Computed values

formula & symmetry & case & theory & DOS near E$_{F}$ (about ±0.2 eV) [states/eV per atom] & avg. in-plane stress (+ = tension) [GPa] \\
\hline
MgAl$_{3}$ & Cmmm, #65 & +3% biaxial strain in the (001) plane, other dimensions held & r2SCAN & 0.380 & 4.436 \\